Computed values

Calculations on a neutral Au vacancy (VAu) in AuYO2 (space group P6_3/mmc) (under -1.5% of biaxial strain in the (0001) plane, 32-atom cell, from the pure elements) with DFT (r2SCAN) (remark: doubtful: it includes the strain energy of another functional's geometry) yield a defect formation energy of 1.50 eV. Calculations on a neutral W vacancy (VW) in a sheet of tungsten(IV) sulfide (36-atom cell, W-rich) with DFT-PBEsol (remark: doubtful: it includes the strain energy of another functional's geometry) yield a defect formation energy of 6.95 eV. Calculations on a neutral In vacancy (VIn) in In3La (space group Pm-3m) (32-atom cell, La-rich) with PET-MAD-S 1.6 (machine-learned potential) yield a defect formation energy of 0.50 eV. Calculations on neutral F at an interstitial site (F_i) in trigermanium tetranitride (space group I-43d) (28-atom cell, Ge-rich) with RPBE (remark: doubtful: it includes the strain energy of another functional's geometry) yield a defect formation energy of 1.66 eV.